{"compound": "TaW3C2", "space_group": "P63/mmc", "method": "BLYP", "remark": "doubtful: it includes the strain energy of another functional's geometry", "enthalpy of formation [eV/atom]": 0.17}
{"compound": "AlSc2YN4", "space_group": "Cm, No. 8", "method": "PET-MAD-S 1.6 (machine-learned potential)", "enthalpy of formation [eV/atom]": -1.85}
{"compound": "V6Sr2BaO18", "space_group": "C222, No. 21", "method": "PBE+U", "enthalpy of formation [eV/atom]": -2.69}
{"compound": "Ni7AuIn4", "space_group": "P2/m", "method": "r2SCAN+rVV10", "remark": "doubtful: it includes the strain energy of another functional's geometry", "enthalpy of formation [eV/atom]": -0.08}
{"compound": "NbSi2", "space_group": "P6/mmm", "method": "DFT-PBE", "enthalpy of formation [eV/atom]": -0.10, "lab value": "NbSi2 (hexagonal, P6222): formation enthalpy -138.1 kJ/mol, or -0.4771 eV/atom (298 K)"}
{"compound": "ordered InP0.5As0.5", "space_group": "F-43m, No. 216", "method": "PBE+D3", "remark": "doubtful: it includes the strain energy of another functional's geometry", "enthalpy of formation [eV/atom]": -0.22}
{"compound": "Cd2SbBr", "space_group": "R-3m, No. 166", "method": "DFT-r2SCAN", "enthalpy of formation [eV/atom]": -0.36}
{"compound": "VWGeSi3", "space_group": "Amm2", "method": "DFT-PBE", "enthalpy of formation [eV/atom]": -0.27}
{"compound": "Zn2SeTe", "space_group": "P-4m2", "method": "PW91", "enthalpy of formation [eV/atom]": -0.58}
{"compound": "ZrHf2La", "space_group": "Pmm2, No. 25", "method": "DFT-PBE", "enthalpy of formation [eV/atom]": 0.18}
{"compound": "zinc-blende Si0.5Ge0.5", "method": "DFT-PBEsol", "enthalpy of formation [eV/atom]": 0.03}
{"compound": "SnGe2S3", "space_group": "Immm, No. 71", "method": "PET-OMat-S (machine-learned potential)", "enthalpy of formation [eV/atom]": -0.26}